Computed values

Compound; Space group; Functional; Elastic shear modulus [GPa]; Young's modulus [GPa]
PrPdSn intermetallic; Pnma; DFT-r2SCAN; 36; 95.5
titanium antimonide TiSb2; I4/mcm; DFT-r2SCAN; 55; 139